According to r2SCAN+rVV10, a freestanding Hf0.5Zr0.5O2 membrane with (011) faces and 8 cation layers, derived from the monoclinic P21/c polymorph (hafnium planes alternating with zirconium planes, each surface having 3 oxygen atom(s) per 38 Å² cell replaced with 2 fluorine atoms apiece) (remark: not checked against measurements) has a mean bond length of F bound to 1 cation (at the surface) of 1.88 Å, a mean Bader charge of F bound to 1 cation (at the surface) of -0.65 e, a mean bond length of F bound to 2 cations (at the surface) of 2.16 Å, a mean Bader charge of F bound to 2 cations (at the surface) of -0.74 e, a mean bond length of F bound to 3 cations (at the surface) of 2.25 Å and a mean Bader charge of F bound to 3 cations (at the surface) of -0.78 e.